Simulation summary

Calculations on a pair made of C at a substitutional site and the O interstitial in diamond cubic silicon (charge 0, Cs symmetry, local vibrational mode: the 2nd highest of 5) with RPBE at r2SCAN's lattice yield a vibrational wavenumber in the harmonic approximation using a cell with 64 sites and a single k point of 671 cm⁻¹.
With DFT (r2SCAN), we obtain for a pair made of C substituting for Si and a Si vacancy in quartz (silica) (P3221) (charge 0, C1 symmetry, local vibrational mode: the 2nd highest of 5, in a phonon gap) (remark: its lab check passed, but had no case like this; may depend on the cell's size and k-points) a vibrational frequency in the harmonic approximation of 972 cm⁻¹, an ω_harm (¹²C → ¹³C at the defect's C) of 963 cm⁻¹ and a harmonic frequency ω with the defect oxygen atom labeled as ¹⁸O instead of ¹⁶O of 969 cm⁻¹.